Formula & Case & Functional & Remark & Harmonic wavenumber [cm-1] \\
\hline
α-cristobalite SiO2(101) with 4.9 single silanols per nm² & band of the bend of OH bonded to Mg and Si (mixed with the Si-O stretch of OH bonded to Mg and Si; the lower in wavenumber of 2 such; one mode per cell) at the reacting site after the step Mg-O-H* + HfCl4 → Mg-O-HfCl3* + HCl (earlier: MgCp2 binds at O-H and loses Cp as CpH, then H2O replaces the grafted group's Cp with OH, releasing CpH), 1.6 nm² cell & r²SCAN+rVV10 & such values missed their lab check in r2SCAN+rVV10; the product may have lower forms & 952 \\